Within HSE06 on r2SCAN geometries, an O atom (bonded to 2 In and 1 Ga; 3.28 Å from the defect) at an O vacancy (charge 0; the missing O was bonded to 1 In, 1 Ga and 1 Zn; nearest metals Ga at 1.5 Å, Zn at 1.7 Å, In at 2.1 Å, Ga at 2.8 Å and Ga at 3.3 Å) in low-density amorphous structure of InGaZnO4 at 5.53 grams per cubic centimetre (remark: such values missed their lab check; a learned potential made the glass) is found to have a C_Q(¹⁷O) of 4.83 MHz.

Within HSE06 on r2SCAN geometries, an O atom (bonded to 2 Ga; to 1 In and 2 Ga without the defect; 2.71 Å from the defect) at an O vacancy holding one H (charge -1; as H on metal; the missing O was bonded to 1 In, 1 Ga and 2 Zn; nearest metals Zn at 2.0 Å, Ga at 2.0 Å, In at 2.1 Å, Zn at 2.3 Å and Zn at 3.4 Å) in In-Ga-Zn oxide (amorphous, 1:1:2 metal atomic ratio) (remark: such values missed their lab check; a learned potential made the glass; it may ionize in a larger cell; metals trap two of the electrons, and in HSE06 such forms are almost never as stable as charge +1) is found to have a C_Q(¹⁷O) of -4.88 MHz.

An O atom (bonded to 1 In, 1 Ga and 2 Zn at 1.87 to 2.31 Å) in In-Ga-Zn oxide (amorphous, 3:1:1 metal atomic ratio) (undefected host, quenched structure no. 3) was studied in HSE06 on r2SCAN geometries (remark: such values missed their lab check; a learned potential made the glass), where its C_Q(¹⁷O) equals 3.70 MHz.